Simulation summary

Compound	Case	Method	Result
silicon (100) surface, 2×1 dimer reconstruction, with one hydrogen atom on each dimer atom	reaction B2H6 → B2H5* + H* (opening one of the surface's Si-Si bonds), A = 1.18 nm² per cell	r2SCAN+rVV10	dTS(B–Si) of the bond formed in the reaction 2.52 Å; dTS(H–Si) of the bond formed in the reaction 1.87 Å; shorter of the two scissile boron–hydrogen bond distances at the transition state 1.60 Å; boron–hydrogen distance in the transition state for the longer of the two such bonds broken in the reaction 2.22 Å; interatomic Si–Si distance at the TS for a bond that breaks 2.82 Å; lower limit of the transition-state imaginary frequency 1045 cm-1
clean Si(001)-(2×1) with one Ge substituted at the closest like top-layer site that is not bonded to the reaction site	reaction BH3(g) → BH2* + H* (dissociative adsorption) at the two atoms of one dimer (bare Si and bare Si), A = 2.36 nm² per surface cell	r2SCAN+rVV10	transition-state interatomic distance of the B–Si bond made in the reaction 1.97 Å; transition-state interatomic distance of the H–Si bond made in the reaction 1.52 Å; transition-state interatomic distance of the B–H bond broken in the reaction 1.94 Å; lower bound on the TS imaginary frequency 279 cm-1
clean Si(001)-(2×1) with one Sn substituted at the closest like top-layer site that is not bonded to the reaction site	reaction BH3(g) → BH2* + H* (dissociative adsorption) at the two atoms of one dimer (bare Si and bare Si), A = 2.36 nm² per surface cell	r2SCAN+rVV10	transition-state interatomic distance of the B–Si bond made in the reaction 1.96 Å; transition-state interatomic distance of the H–Si bond made in the reaction 1.52 Å; transition-state interatomic distance of the B–H bond broken in the reaction 1.96 Å; lower bound on the TS imaginary frequency 268 cm-1
clean Si(001)-2×1, with one As atom just under the site	reaction BH3(g) → BH2* + H* (dissociative adsorption) at the two atoms of one dimer (bare Si and bare Si), 2.36 nm² cell	r2SCAN+rVV10	transition-state interatomic distance of the B–Si bond made in the reaction 1.96 Å; transition-state interatomic distance of the H–Si bond made in the reaction 1.53 Å; transition-state interatomic distance of the B–H bond broken in the reaction 1.93 Å; lower bound on the TS imaginary frequency 277 cm-1